First-principles data

Calculations on CdO2Zn [#8] with r2SCAN meta-GGA yield a minimum first-shell coordination distance d_min of Cd of 2.163 Å and a maximum first-shell bond length around cadmium of 2.236 Å.
Calculations on CdMgO4Sn2 [#6] with PBE+D3(BJ) yield a minimum first-shell coordination distance d_min of Cd of 2.217 Å and a maximum first-shell bond length around cadmium of 2.350 Å.
Calculations on As4CdMg4Zn [#6] with DFT (PBEsol) yield a minimum first-shell coordination distance d_min of Cd of 2.667 Å and a maximum first-shell bond length around cadmium of 3.063 Å.
With DFT (PBEsol), we obtain for CdTe4Zn3 [#8] a minimum first-shell coordination distance d_min of Cd of 2.774 Å and a maximum first-shell bond length around cadmium of 2.795 Å.